DFT results

amorphous Al2O3 with 7.2 OH per nm², reaction HCOOH → O2CH* + H* (by O-H scission), 1.11 nm² cell, gas at 10 Pa / transition-state theory on rev-vdW-DF2//r²SCAN+rVV10 (remark: this method missed its lab check on sticking probabilities; includes a surface proton's move; one patch of a glass that a learned potential made; the slab has a lower form; with estimated vibrations) / log10 of the rate constant of the reaction from the adsorbed state in s⁻¹ (250 °C): 11.0
pristine W(110), reaction TaCl5 → TaCl5* (between the inhibitors) at a full inhibitor layer of (dimethylamino)trimethylsilane (bound by SiMe3(NMe2) → SiC5H14N* + ½ H2; 2.0 per nm²), supercell area 1.48 nm², p_gas = 10 Pa / transition-state theory on optB88-vdW//r²SCAN+rVV10 (remark: not checked against measurements; from a constrained structure, not a true saddle; the inhibitors move aside, over an unknown barrier; the top may be a constrained point on the way into the layer; with estimated vibrations) / log10 of the rate constant of the reaction from the adsorbed state in s⁻¹ (400 °C): 8.4
amorphous Si3N4 with 4.3 NH2 and 4.3 NH per nm², reaction Mo(CO)6 → MoC6O6(NH2)* (in which the surface's Si-N bond parts, with what it took from the surface in brackets) at a full inhibitor layer of butanoic acid (bound by nPrCOOH + NH2* → C4H7O2* + NH3; 4.3 per nm²), less one molecule per cell,, 1.16 nm² cell, gas at 10 Pa / transition-state theory on ωB97M-V//r²SCAN+rVV10 (remark: not checked against measurements; its edge-sharing tetrahedra may be unusually reactive; one patch of a glass that a learned potential made; the slab has a lower form; with estimated vibrations) / log10 of the rate constant of the reaction from the adsorbed state in s⁻¹ (250 °C): -6.3
amorphous SiO2 slab bearing 4.1 surface Si-CH3 groups per nm², reaction MoOCl4 → MoOCl3* + Cl* (opening one of the surface's Si-O bonds), supercell area 1.45 nm², p_gas = 10 Pa / transition-state theory on ωB97M-V//r²SCAN+rVV10 (remark: r2SCAN+rVV10 missed its lab check on sticking probabilities; a higher saddle may lie on the way; may include the release of crowding strain; one patch of a glass that a learned potential made; the slab may have a lower form; with estimated vibrations) / log10 of the rate constant of the reaction from the adsorbed state in s⁻¹ (250 °C): -0.2